Computed values

- thermal-mode ALD Mo on Mo(321) (precursor: Mo(C$_{6}$H$_{6}$)$_{2}$, co-reactant: HCOOH), doses: 10 Pa for 2 s then 100 Pa for 10 s, with 5 s purges: a mean-field microkinetic model on optB88-vdW//rev-vdW-DF2 (worse than guessing on published processes) (remark: this model missed its lab check; every site acts as a step edge in the model; the precursor already loosens a ligand as it lands; the model has no sink for the precursor's carbon, so any that stays limits growth; saturation is unsure, as dense layers rebuild the surface; self-limited growth) net Mo loading per cycle at T = 400 °C 1.7 atoms/nm²